First-principles data

formula & space group & experiment & functional & result \\
\hline
Mo$_{2}$N & I4$_{1}$/amd & Mo2N (phase not stated): bulk modulus 301 GPa & revTPSS & bulk modulus 319 GPa \\
CuNb$_{3}$O$_{8}$ & P2$_{1}$/c & - & rev-vdW-DF2 & formation energy -2.50 eV per atom \\